Computed values

Q: What does HSE06 on r²SCAN+rVV10 geometries give for a freestanding TiO2 thin film with (001) surfaces and 2 cation layers derived from the orthorhombic α-PbO2-type structure (Pbcn) (indexed with a = 4.5 Å, b = 5.5 Å, c = 4.9 Å, no adsorbates) (remark: not checked against measurements; the film left that phase as it relaxed, and what it became depends on the search; these methods wrongly put other TiO2 phases below rutile)?
A: The energy relative to the bulk rutile (P42/mnm) phase is 757.1 meV per cation.